Calculated properties

When HgPb4STe4 (R3m, No. 160) is calculated with DFT-PBEsol (remark: doubtful), the mean electronic dielectric constant ε∞ is 10.32 and the direction-averaged n(0) is 3.212.